Computed values

Calculations on calcium metaniobate [#12] with r2SCAN yield an electron effective mass m_n* (density of states) of 1.9 m_0, a N_c at 300 K of 6.4e+19 cm^-3, a splitting between the lowest and second-lowest conduction bands of 0.40 eV, a hole mass of 1.9 m_0, a valence band DOS mass of 3.5 m_0 and a valence band effective density of states N_v at 300 K of 1.6e+20 cm^-3. With r2SCAN, we obtain for 193Ir Mössbauer spectroscopy of La2Ir4AsP3 [#115] a mean IS (vs. metallic Ir) of -0.35 mm/s. Calculations on C16H14MnN8 [#14] with r2SCAN+rVV10 yield an electron band mass of 6.40 m_0. With r2SCAN, we obtain for V2FeRh [#51] a V 3d projected DOS at the Fermi level (states/eV per V atom) of 1.07, a Fe 3d projected DOS at the Fermi level (states/eV per Fe atom) of 0.44 and a Rh 4d projected DOS at the Fermi level (states/eV per Rh atom) of 0.41.